First-principles data

We ran transition-state theory on r2SCAN+rVV10 (no better than guessing on published processes) on the initial uptake of HfCl4 after the inhibitor bis(dimethylamino)dimethylsilane (100 Pa; a layer with a one-molecule gap in each cell wherever it stays) on TiN(111), with a full layer of O in the places of the next N, and H on one O in three versus amorphous SiO2 with 4.1 OH per nm² (precursor at 10 Pa) (remark: this method missed its lab check on sticking probabilities; first steps on ideal surfaces, not a film's selectivity; one patch of a glass that a learned potential made; the slab has a lower form; this approach missed its lab check on selectivity; uptake on SiO2 may be too high; uptake on oxidised TiN is rough) and found that its log₁₀ of the uptake selectivity ratio, oxidized TiN over SiO2, at 150 °C is 0.1, its log₁₀ of the uptake selectivity ratio, oxidized TiN over SiO2, at 250 °C is 0.5 and its log₁₀ of the uptake selectivity ratio, oxidized TiN over SiO2, at 350 °C is 1.1.